Calculated properties

Within DFT-HSE06, the (010) surface plane of LaCuTeS (space group P2₁/c) (terminated by S over Cu, from the bulk band edges) is found to have an EA of 4.5 eV.
The (100) surface of KNa2CuO2 (space group I4mm) (ending in KNa2CuO2 over KNa2CuO2) was studied in DFT-r2SCAN, where its displacement of surface sodium atoms away from the middle of the slab equals -0.02 Å, its displacement of surface copper atoms away from the middle of the slab equals -0.08 Å and its displacement of surface potassium atoms away from the middle of the slab equals -0.07 Å.
Within DFT-HSE06, Na on Ca's site next to Y on Ca's site in CaF2 (space group Fm-3m) is found to have a (+1/0) thermodynamic transition level above the valence band edge of 0.84 eV and a donor ionization energy (+1/0) of 8.61 eV.
A complex of a gallium interstitial and gallium-site scandium (Gaᵢ–Sc_{Ga}) in GaN was studied in DFT-r2SCAN (remark: Sc_Ga–Ga_i(+1) has rearranged away from the named sites; the host may rearrange around Sc_Ga–Ga_i(-1)), where its (+1/-1) thermodynamic transition level above the valence band edge equals 2.38 eV.
Within r²SCAN with HSE06 band edges, an oxygen vacancy (VO) in Rb₂Cd(SeO₃)₂ (space group R3̄m) (at the chemical potential limit most favorable to the defect) is found to have a defect formation energy E^f for a mid-gap Fermi level of 1.43 eV.
The (0001) surface of PuNi5 (space group P6/mmm) (ending in 3 Ni over PuNi2) was studied in DFT-r2SCAN, where its WF equals 4.7 eV.
Within r²SCAN+U, the (010) surface plane of triclinic NiV₂O₆ (terminated by 3 O over V, from the bulk band edges) is found to have a VBM depth below vacuum of 7.9 eV.
Within DFT-r2SCAN, the (101) surface of Sr2MgMoO6 (space group I4/m) (ending in half a plane of Mg over O, from the bulk band edges) is found to have an EA of 2.0 eV.
A random substitutional alloy of TiₓHf₁₋ₓO₂ (x = 0.875) (space group Pbca) was studied in DFT-HSE06, where its calculated Eg (with SOC) equals 3.98 eV and its calculated band-gap bowing equals 1.45 eV.
The (110) surface plane of KNaGeO₃ (space group Pna2₁) (terminated by Na over KO, from the bulk band edges) was studied in DFT-HSE06, where its EA equals 0.6 eV.
Within r²SCAN+rVV10, CaSb₂F₈ (space group C2/m) is found to have an interlayer binding energy without relaxation of the isolated layer of 27.7 meV Å⁻², a d_interlayer (bulk) of 4.93 Å and a shortest interlayer contact distance d_min of 2.83 Å.
A complex of gallium-site silicon and arsenic-site sulfur (SiGa–SAs) in GaAs was studied in DFT-r2SCAN, where its lowest energy found relative to the nearest-neighbour configuration for defects 4.7 Å apart in charge state +2 equals -0.39 eV.